DFT results

Formula, Symmetry, Case, Method, Remark, Result, experimental value
trigonal Ga3PAsSb, #156, -, HSE06 hybrid DFT, -, calculated band gap E_g 0.5 eV, -
Cs, P63/mmc, "Rb substituting for Cs, 1 in 36", GGA-PBE, -, substitutional energy 0.0 eV, -
trigonal InGa2SbAs2(11-20) surface, #156, 8.6 Å thick film, MACE-MPA-0 (machine-learned potential), -, surface energy 0.4 J m⁻², -
cubic antiperovskite Sr3PbO, -, "Cl dopant on an O site, 1/7 substitution", SevenNet-0+D3(BJ) (machine-learned potential), -, substitutional energy 2.2 eV, -
6H-zinc sulfide, -, -, PBE0@PBE, -, calculated minimum direct band gap 3.947 eV, band gap 3.84 eV (6H)
Al4Ga2Se3S3, -, free-standing 2D crystal, GGA-PBE, -, average in-plane Young's modulus of the sheet 70.90 N/m, -
trigonal WSSe, #164, "free-standing 2D crystal, 3-layer", PBE+D3(BJ), -, cleaving energy 0.6 J m⁻², -
tetragonal NiIr(110) surface, #123, 7.5 Å thick film, GGA-PBE, -, surface energy 2.6 J m⁻², -
rock-salt PbSe, Fm-3m, "(001) surface, 18.3 Å film", WC, doubtful: it includes the strain energy of another functional's geometry, surface energy 0.2 J m⁻², -
orthorhombic In6Al2As5PSb2, #44, -, GGA-PBE, -, In3AlP3Sb–In3AlAs3Sb mixing energy (Amm2 endmembers as reference) 1.616 meV/atom, -
6H-SiC, P63mc, "neutral C vacancy (site 2 of 3), 48-atom cell", GGA-PBE, -, average outward displacement of the defect's nearest neighbors 0.011 Å; maximum host-atom displacement Δr_max 0.086 Å, -
face-centered cubic iridium, -, "neutral interstitial N atom, vs. pure elements, 27 atoms/cell", GGA-PBE, doubtful: it includes the strain energy of another functional's geometry, ΔE_f 4.0 eV, -
alpha-molybdenum trichloride, #12, "neutral interstitial Mo, cell size N_atoms = 32", rVV10, -, maximum host-atom displacement Δr_max 0.761 Å, -
barium monosilicide, -, "(100)-oriented film, thickness of about 8 Å, with substitution of the outermost Ba by Sr", GGA-PBEsol, -, calculated band gap E_g 0.0 eV, -
Mg4ZnO5, Immm, -, DFT-LDA, -, enthalpy of formation -2.8 eV per atom, -
rhombohedral PdNi(11-20) surface, #166, 8.0 Å thick film, GGA-PBEsol, -, total magnetic moment per atom 0.6 Bohr magnetons per atom, -
BiAsSb2S6, Cm, -, rVV10, -, average electron effective mass 0.27 m_0, -
Cr2SOBr2, -, free-standing 2D crystal, DFT-LDA, doubtful, valence band maximum below the vacuum level 5.3 eV, -
monoclinic Pt2Ni6GeSi3, #6, "neutral Ni vacancy (site 1 of 6), vs. pure elements, 24 atoms/cell", r2SCAN meta-GGA, doubtful: it includes the strain energy of another functional's geometry, ΔE_f 0.8 eV, -
BiSb, P21/m, "(010) surface, 13.4 Å film", GGA-PBE, -, mean distance to the closest neighbouring atom 2.945 Å; geometric slab thickness excluding atomic radii 11.45 Å; closest atom–atom distance 2.868 Å, -
D03-ordered triiron aluminide, -, -, GGA-PBE, -, average DOS within approximately ±0.4 eV of the Fermi level 0.962 states/eV per atom; spin polarization ratio near the Fermi energy -35.81 %; highest spin moment of any atom 2.361 μ_B, "ordered moment 1.46 μB (D03, for Fe, Fe1 site)"
tetragonal Al2MnCu(110) surface, #123, 7.9 Å thick film, GGA-PBEsol, -, E_vac − E_F 4.7 eV, -
rhombohedral VMn3O8, #166, "free-standing 2D crystal, 2-layer", PBE+D3(BJ), -, cleaving energy 0.3 J m⁻², -
rhombohedral TlIn(11-20) surface, #166, 10.4 Å thick film, r2SCAN meta-GGA, -, E_vac − E_F 3.7 eV, -
trigonal Ni2In3(10-10) surface, #164, 7.5 Å thick film, DFT-LDA, -, surface energy 1.7 J m⁻², -
monoclinic SnGe5C6, #8, -, HSE06 hybrid DFT, -, calculated band gap E_g 2.2 eV, -
BiScAl2O6, R3, "neutral Li interstitial, 40-atom cell", GGA-PBE, "doubtful: the moment doesn't fit the electron count, so bands are partly filled on this k-mesh", total spin magnetic moment of the cell 0.596 μ_B; highest spin moment of any atom 0.079 μ_B, -
monoclinic Mg4SSeTe2, #6, "Bi dopant on a Se site, 1/4 substitution", MS2, doubtful, total spin magnetic moment of the cell 0.333 μ_B; highest spin moment of any atom 0.100 μ_B, -
trigonal TlAlPAs(11-20) surface, #156, 8.2 Å thick film, WC, doubtful: it includes the strain energy of another functional's geometry, surface energy 0.4 J m⁻², -
BaSrSnPbO6, F-43m, -, GGA-PBEsol, -, crystallographic density D_x 7.407 g cm⁻³; mean distance to the closest neighbouring atom 2.231 Å; lattice parameter a 8.340 Å; mean interatomic distance between barium and its 12 nearest neighbouring atoms 2.949 Å; mean interatomic distance between strontium and its 12 nearest neighbouring atoms 2.949 Å, -
orthorhombic AuAg9Bi2, #65, -, rSCAN, doubtful: it includes the strain energy of another functional's geometry, enthalpy of formation 0.1 eV per atom, -
Pt2Mo-type VNi2, -, -, DFT-LDA, -, average DOS within approximately ±0.2 eV of the Fermi level 0.849 states/eV per atom; average Fermi velocity 3.527 10⁵ m/s, -